Calculated properties

bixbyite indium(III) oxide, N-N pair (N_{O}–N_{O}), charge +3, spin 1/2, about C1 symmetry, nucleus: In with 5 O at 2.09 to 2.18 Å, 3.58 Å from the atom with the most spin by r2SCAN on HSE06 geometries => ¹¹⁵In nuclear quadrupole coupling constant 301 MHz, ∫(ρ↑ − ρ↓) dV over the atom's Voronoi cell 0.004 electrons
monoclinic IGZO (InGaZnO₄) (space group #10), Tc at the Ga position, Ga and Zn ordered in rows, charge +3, spin 1/2, about Cs symmetry, nucleus: In with 6 O at 2.11 to 2.37 Å, 3.7 Å from the atom with the most spin, mean of 2 alike by r2SCAN on HSE06 geometries (remark: the sign means little, as η is near 1) => ¹¹⁵In nuclear quadrupole coupling constant 178 MHz